W₃RhB₃ in Cmcm
functional: vdW-DF2
density of states within about 0.4 eV of the Fermi level: 0.414 states/eV per atom

Ru4Co in R-3m, (10-11) surface, 9.1 Å film
functional: PET-OMat-S (machine-learned potential)
surface energy: 2.68 J/m2

Mg₂Cd₃SSe₄ in R3m
functional: HISS
calculated band gap: 2.41 eV

LaIrAl₂ in R3m
functional: DFT-r2SCAN
lattice constant a: 4.356 Å
lattice constant c: 16.08 Å